Simulation summary

anatase HfO2 [I41/amd], -1% biaxial strain in the (001) plane / r²SCAN / lowest Γ-point phonon frequency excluding acoustic modes (imaginary reported as negative): 122.1 cm-1
ordered Ge$_{0.75}$Sn$_{0.25}$ [#186] / PET-OMat-S (machine-learned potential) / lowest Γ-point phonon frequency excluding acoustic modes (imaginary reported as negative): 33.75 cm-1
HfTi5C3N3 [Pm] / PET-OMat-S (machine-learned potential) / lowest Γ-point phonon frequency excluding acoustic modes (imaginary reported as negative): 149.4 cm-1
ordered Ta$_{0.375}$Nb$_{0.625}$N [#156] / MACE-MPA-0 (machine-learned potential) / lowest Γ-point phonon frequency excluding acoustic modes (imaginary reported as negative): 48.41 cm-1
TaW3 [Ama2] / EAM (force field) / lowest Γ-point phonon frequency excluding acoustic modes (imaginary reported as negative): 89.49 cm-1
Ni$_{2}$BaGeAs [#12] / SevenNet-0 (machine-learned potential) / lowest Γ-point phonon frequency excluding acoustic modes (imaginary reported as negative): 34.22 cm-1
CuS [#131], under 5 GPa pressure / PBE / lowest Γ-point phonon frequency excluding acoustic modes (imaginary reported as negative): 123.1 cm-1
Zn$_{5}$CdSTe$_{5}$ [#156] / Stillinger-Weber (force field) / lowest Γ-point phonon frequency excluding acoustic modes (imaginary reported as negative): 29.44 cm-1
LuLaTa2O8 [P2] / SevenNet-l3i5 (machine-learned potential) / lowest Γ-point phonon frequency excluding acoustic modes (imaginary reported as negative): 39.40 cm-1
TiSiO$_{4}$ [#65] / PBEsol (remark: doubtful) / lowest Γ-point phonon frequency excluding acoustic modes (imaginary reported as negative): 91.70 cm-1 / relative permittivity ε$_{r}$ (electronic contribution, averaged over directions): 5.740 / n$_{∞}$ (orientational average): 2.396
2H-InCuO$_{2}$ / PBE / lowest Γ-point phonon frequency excluding acoustic modes (imaginary reported as negative): 27.73 cm-1
Re$_{2}$Ta [#139] / PBEsol / lowest Γ-point phonon frequency excluding acoustic modes (imaginary reported as negative): 121.6 cm-1
ZnHg$_{2}$S$_{2}$Se [#156] / Stillinger-Weber (force field) / lowest Γ-point phonon frequency excluding acoustic modes (imaginary reported as negative): 45.70 cm-1
2H graphite (C) / vdW-DF (remark: doubtful) / lowest Γ-point phonon frequency excluding acoustic modes (imaginary reported as negative): -53.33 cm-1
chalcopyrite MgSiN$_{2}$ / PBEsol / lowest Γ-point phonon frequency excluding acoustic modes (imaginary reported as negative): 289.9 cm-1 / relative permittivity ε$_{r}$ (electronic contribution, averaged over directions): 4.522
ordered Sn$_{0.5}$Ge$_{0.5}$ [#186], -1.2% [0001] uniaxial strain / LDA / lowest Γ-point phonon frequency excluding acoustic modes (imaginary reported as negative): 39.04 cm-1